DFT results

Q: What does ωB97M-V/C-PCM//B3LYP-D4 give for the aqueous oxidation of the Ge-Si bond of Ge(SiH3)2(OH)-SiH3 (a cluster model of SiGe) by ClO⁻ (3 further explicit waters, etchant at 1 mol/L, multistep oxidation) (remark: this method missed its lab check)?
A: The reactant-complex free energy at 25 °C, referenced to the free reactants is 20.9 kJ mol⁻¹, the G<sub>rel</sub> of the 1st TS (forming Si–O bond, 25 °C, zero at separated reactants) is 33.0 kJ mol⁻¹, the Gibbs free energy of the intermediate (bond intact) relative to the separated reactants at 25 °C is 22.9 kJ mol⁻¹, the Gibbs energy of the second transition state relative to the separated reactants (Ge-O forms, Ge-Si breaks and O-Cl breaks, 25 °C) is 31.9 kJ/mol and the Gibbs free energy of the product complex relative to the separated reactants at 25 °C is -409.6 kJ mol⁻¹.

Q: What does hybrid DFT (HSE06) give for selenium substituting for oxygen (SeO) in α-quartz GeO<sub>2</sub> (remark: the host's gap may be too narrow)?
A: The (2+/3+) level relative to the valence band maximum is 1.19 eV, the (2+/3+) level's depth below the conduction band minimum is 4.40 eV, the (+/2+) level relative to the valence band maximum is 1.56 eV, the (+/2+) level's depth below the conduction band minimum is 4.02 eV, the (0/+) level relative to the valence band maximum is 2.09 eV and the (0/+) level's depth below the conduction band minimum is 3.50 eV.

Q: What does DFT (PBEsol) give for an ordered substitutional alloy with Si occupying 1/8 of the P sites in InP (F-43m) (neutral In<sub>8</sub>P<sub>7</sub>Si supercell, space group F-43m, uniaxial tension along [111], all other stress components relaxed)?
A: The tensile stress (true) at 15% extension is 11.6 GPa, the tensile stress (true) at 17.5% extension is 12.2 GPa, the tensile stress (true) at 18.8% extension is 12.2 GPa, the tensile stress (true) at 19.4% extension is 12.1 GPa and the tensile stress (true) at 20% extension is 11.7 GPa.

Q: What does ωB97M-V//r2SCAN+rVV10 give for aniline adsorbed on bare β-Si3N4(10-10) (adsorbed as the whole molecule, 0.76 per square nanometre) (remark: not checked against measurements; at best metastable, as a reacted form is lower in r2SCAN+rVV10; a bond of the surface opens)?
A: The electronic adsorption energy ΔE<sub>ads</sub>, exothermic negative is -2.80 eV.

Task: estimate the LAK on r2SCAN geometries result for an O atom (bonded to 2 In and 2 Zn; 2.83 Å from the defect) at an O vacancy holding one H (charge +1; as H on metal; the missing O was bonded to 1 In and 3 Zn; nearest metals Zn at 2.1 Å, Zn at 2.2 Å, Zn at 2.4 Å, In at 2.4 Å and Zn at 3.1 Å) in non-crystalline In-Zn oxide of metal composition In:Zn = 1:5 (remark: such values missed their lab check; a learned potential made the glass).
Answer: ¹⁷O NMR quadrupolar coupling parameter C_Q 1.39 MHz

Task: estimate the ωB97M-V//ωB97X-D3(BJ) result for the gas-phase ligand exchange Ti(N(CH3)2)4 + Al(CH3)2Cl → Ti(N(CH3)2)3Cl + Al(N(CH3)2)(CH3)2.
Answer: κ<sub>Eck</sub> at 100 °C for the highest-lying TS 1, κ<sub>Eck</sub> at 200 °C for the highest-lying TS 1, κ<sub>Eck</sub> at 300 °C for the highest-lying TS 1 and κ<sub>Eck</sub> at 400 °C for the highest-lying TS 1

Q: What does rev-vdW-DF2 give for the reaction Ru(dmpd)2* → Ru(CH3C(CH2)CHC(CH2)CH2)(dmpd)* + H* on Ru(10-15) precovered with 1.2 dmpd per nm² (1.69 nm² cell, dmpd: 2,4-dimethylpentadienyl) (remark: this method missed its lab check on clean surfaces' barriers; it binds differently on the clean surface)?
A: The transition-state destabilization relative to the clean surface, both energies referenced to the gas (positive = less stable) is 1.10 eV.

Task: estimate the DFT (PBEsol) result for perovskite SrZrO3 with 6 Sn for Zr in 8 formula units (one quasi-random cell, stress-free, space group P21/m, pseudocubic axes a ≤ b ≤ c) (remark: not checked against measurements).
Answer: a-axis length 4.055 Å, b-axis lattice constant 4.055 Å, c-axis lattice constant 4.057 Å, volume per formula unit 66.71 Å^3, average cation–anion–cation bond angle between linked octahedra 156.2 deg and maximum deviation of the cell angles from 90° 0.3 deg

Q: What does HSE06 on r2SCAN geometries give for an In atom (with a share of the trapped electrons; neighbours O at 2.21, 2.26 and 2.31 Å; nearest metal Zn at 2.75 Å; 1.64 Å from the defect) at an O vacancy holding one H (charge -1; as H on metal; the missing O was bonded to 1 In, 1 Ga and 1 Zn; nearest metals In at 1.6 Å, Zn at 1.9 Å, Ga at 2.1 Å, Ga at 3.1 Å and Ga at 3.3 Å) in amorphous phase of In-Ga-Zn-O with 1:2:1 cation stoichiometry (remark: such values missed their lab check, which had only other elements; a learned potential made the glass; it may ionize in a larger cell; metals trap two of the electrons, and in HSE06 such forms are almost never as stable as charge +1; includes a lasting rearrangement of the glass)?
A: The ¹¹⁵In NMR quadrupolar coupling parameter C_Q is -245 MHz and the EFG asymmetry parameter η is 0.33.

Task: estimate the harmonic transition-state theory on RPBE//rev-vdW-DF2 result for the reaction Ru(acac)3* → Ru(acac)2* + acac* on Al-terminated RuAl(100) precovered with 4.3 C2H5 per nm² (1.61 nm² cell, acac: acetylacetonate) (remark: a lower path may have been missed; only an estimate, as no saddle converged; may be too fast, as any rise to the separated fragments isn't counted; the reactant is unbound in this method, so this means little).
Answer: log10 of the forward rate constant in s⁻¹ at 200 °C -7.6, log10 of the forward rate constant in s⁻¹ at 300 °C -4.0 and log10 of the forward rate constant in s⁻¹ at 400 °C -1.5

Q: What does LDA on PBEsol geometries give for Ru<sub>35</sub>Nb<sub>65</sub> (amorphous) (quenched from the melt) (remark: not fully relaxed; a learned potential made the glass)?
A: The DOS(E<sub>F</sub>) is 0.96 states/(eV atom).

Q: What does PW6B95-D3(BJ)//ωB97X-D3(BJ) give for the gas-phase protonolysis Hf(N(CH<sub>3</sub>)<sub>2</sub>)4 + CH<sub>3</sub>OH → Hf(N(CH<sub>3</sub>)<sub>2</sub>)3(CH<sub>3</sub>O) + HN(CH<sub>3</sub>)<sub>2</sub> (remark: the same calculation in ωB97M-V missed its lab check on transition metals' reaction enthalpies)?
A: The reaction enthalpy ΔH<sub>r</sub> (298 K) is -71.2 kJ mol⁻¹.